Computed values

* Tc₃Co₄Ge(001) surface (I4/mmm, No. 139): DFT-r2SCAN surface energy 2.1 J/m²
* NaNb₃O₆(101) surface (Immm, No. 71): DFT-r2SCAN surface energy 0.7 J/m²
* AuCu3-type YSn3 (Pm-3m), (110) surface: DFT-r2SCAN surface energy 0.5 J/m²
* AgZn₂AlS₄(102) surface (I-42m, No. 121): DFT-r2SCAN surface energy 0.6 J/m²
* ZnAl10O16 (R3m), (0001) surface: DFT-r2SCAN surface energy 1.3 J/m²
* Sc₅GeSe₅(001) surface (C2/m, No. 12): r2SCAN+rVV10 surface energy 0.9 J/m²
* AgIn₃P₂Se₂(001) surface (P-4m2, No. 115): DFT-r2SCAN surface energy 0.2 J/m²
* SrNi₂Sb₂(001) surface (I4/mmm, No. 139), no spin: DFT-r2SCAN surface energy 0.7 J/m²
* SrSc₂Te₄(100) surface (Pnma, No. 62): DFT-r2SCAN surface energy 0.4 J/m²
* NaBa₃O(10-10) surface (P6₃/mmc, No. 194): DFT-r2SCAN surface energy 0.2 J/m²
* Zr₄CuAl(21-30) surface (P-6m2, No. 187): DFT-r2SCAN surface energy 1.8 J/m²
* Li3Sr3Ni4N4 (Immm), (100) surface, no spin: DFT (LDA) surface energy 1.0 J/m²
* LiPd₆In₈(11-20) surface (R-3, No. 148): DFT-r2SCAN surface energy 1.0 J/m²
* Y₃Pd₂Zn₉(112) surface (Immm, No. 71): DFT-r2SCAN surface energy 1.4 J/m²
* BaSrCaWO6 (Cm), (111) surface: r2SCAN+rVV10 surface energy 1.4 J/m²
* BiAlTeO₆(0001) surface (P312, No. 149): DFT-r2SCAN (remark: may be polar) surface energy 2.4 J/m²
* Ba2Cd3Bi4 (Cmce), (110) surface: DFT-r2SCAN surface energy 0.4 J/m²
* ZrCu₄Ag(331) surface (F-43m, No. 216): DFT-PBEsol surface energy 2.0 J/m²
* Rh₈Zn₅B₄(310) surface (Cmmm, No. 65): DFT-r2SCAN surface energy 1.9 J/m²
* V2SiO5 (I41/amd), (112) surface: DFT-r2SCAN surface energy 1.6 J/m²
* V₅Al₂C₃(0001) surface (R-3m, No. 166): DFT-r2SCAN surface energy 2.4 J/m²
* Ti2AlGe3 (Amm2), (001) surface: DFT-r2SCAN surface energy 1.2 J/m²
* lead tetraborate (PbB₄O₇) (Pmn2₁, No. 31), (110) slab: r2SCAN+rVV10 surface energy 1.1 J/m²
* TaNb (Cmmm), (113) surface: DFT-r2SCAN surface energy 2.7 J/m²